Simulation summary

MoF2 on N/Mo(110) at an N precoverage of 8.0 atoms/nm², surface cell area 1.12 nm²
functional: rev-vdW-DF2
remark: the surface itself rearranges
shortest Mo(adsorbate)–Mo(surface) bond length: 2.71 Å
minimum adsorbate–surface F–Mo distance: 2.02 Å
maximum Mo–F bond distance in the adsorbate: 2.21 Å

Mo(HCl)NCl/β-Mo2N(001) (mixed Mo/N termination)
functional: rev-vdW-DF2
shortest Mo(adsorbate)–Mo(surface) bond length: 2.62 Å
minimum adsorbate–surface Cl–Mo distance: 2.53 Å
minimum adsorbate–surface N–Mo distance: 1.97 Å
maximum Mo–Cl bond distance in the adsorbate: 2.78 Å
Cl–H bond length in the adsorbate: 1.30 Å
Mo–N bond length in the adsorbate: 1.79 Å